Calculated properties

| compound | system | functional | remark | thermodynamic charge-state transition energy (0/-1) from the valence band top of In0.5Ga0.5As [eV] |
|---|---|---|---|---|
| an As dangling bond (backed by one As, one Ga and one In) with added OH near the interface of Al2O3 on As-terminated In0.5Ga0.5As(001) | 1.3 Å into the In0.5Ga0.5As from interface 2, the lower As-terminated (001) face of In0.5Ga0.5As against Al2O3 | HISS | one site in one model; a metastable level in HSE06; a lower structure may be missing; the passivant also bonds to other atoms; the passivant doesn't stay bonded at the defect; the defect moves or rebonds away from this site; its depth differs with its charge; the same calculation in HSE06 missed its lab check | 0.55 |